compound & space group & method & spectral position of the reflectivity minimum [nm] & reflectance at the dip [%] \\
\hline
intermetallic Na$_3$Li$_4$Sn$_2$ & P$\bar{3}$m1 & r²SCAN & 530 & 25 \\
PuSe$_2$ (plutonium selenide) & P4/nmm & r²SCAN & 470 & 22 \\
intermetallic Y$_2$Au$_3$Zn$_4$Ga & P$\bar{4}$m2 & r²SCAN & 420 & 40 \\
intermetallic TiNbAl$_6$ & P4/mmm & r²SCAN & 410 & 52 \\
intermetallic RuCu$_2$Zn$_5$ & I4/mmm & r²SCAN & 520 & 46 \\
Ti$_5$CN$_4$ & Immm & r²SCAN & 520 & 21 \\
Y4ZnIn & P4/mmm & r²SCAN & 440 & 46 \\
CaY$_5$Sb$_6$ (calcium yttrium antimonide) & C2/m & r²SCAN+rVV10 & 520 & 31 \\